Simulation summary

compound  symmetry  method  direct absorption onset at α = 1 μm⁻¹ [eV]  calculated onset–gap separation (E_onset − E_gap) [eV]  direct absorption onset at α = 10 μm⁻¹ [eV]  α at 589 nm (direct transitions only) [per μm]  photovoltaic efficiency limit of a 0.5 μm film from direct optical transitions [%]
CaB2TeO6  R-3  r²SCAN shifted to the HSE06 gap  4.17  0.01  4.26  0.00  0.0
Tl2BiAuBr6  P1  r²SCAN shifted to the HSE06 gap with spin–orbit coupling  2.95  0.26  3.03  0.00  4.7